First-principles data

bare Mo(110), bis(tert-butylimido)bis(dimethylamido)molybdenum adsorbed on a full inhibitor layer of aniline (bound by aniline → C6H6N* + ½ H2; 2.6 per nm²), 1.54 nm² cell, gas at 10 Pa by transition-state theory on r2SCAN+rVV10 (remark: not checked against measurements; with estimated vibrations) -> log10 of the equilibrium fractional coverage by the intact molecule, ignoring reactions (250 °C) -7.6
amorphous TiO2 with 4.1 OH/nm², MoOCl4 adsorbed, supercell area 1.46 nm², p_gas = 10 Pa by transition-state theory on optB88-vdW//r2SCAN+rVV10 (remark: not checked against measurements; one patch of a glass that a learned potential made) -> log10 of the equilibrium fractional coverage by the intact molecule, ignoring reactions (250 °C) -3.5